Formula & System & Theory & Remark & Reactive adsorption energy from the gas (negative if exothermic) [eV] \\
\hline
Ga(NMe2)3 adsorbed on hydroxylated wurtzite ZnO(10-10), with 3.0 terminal OH, 3.0 bridging OH and 3.0 H2O per nm² & coverage 0.75 per nm², reacted: GaC6H19N3 (with H from the surface, on O) & RPBE-D3//r2SCAN+rVV10 & not checked against measurements; counts from the monomer, though the vapour can be largely dimers; other products may be lower & -2.14 \\
Si(OEt)4 adsorbed on dried amorphous SiO2, with strained, exposed Si and 1.4 free OH per nm² & coverage 0.69 per nm², reacted: split into SiC6H15O3 (on O) and C2H5O (on Si), 1 Si-O bond opened & rev-vdW-DF2//r2SCAN+rVV10 & the same calculation in r2SCAN+rVV10 missed its lab check; one small patch, and a learned potential made the glass; the surface is metastable, as it has a lower form; other products may be lower & -2.13 \\